Computed values

When interstitially incorporated O close to where an amorphous Al2O3 film meets bixbyite-phase In2O3(001) (2.7 Å into the amorphous Al2O3 from interface 2, bonded to 1 Al + 1 In + 1 O at charge +2, bonded to 3 Al at charge -2) is calculated with HISS (remark: one site in one model; a metastable level in HSE06; the defect moves or rebonds away from this site; its depth differs with its charge; the same calculation in HSE06 missed its lab check), the (0/-1) charge-transition level measured from the valence-band top of bixbyite In2O3 is 3.50 eV.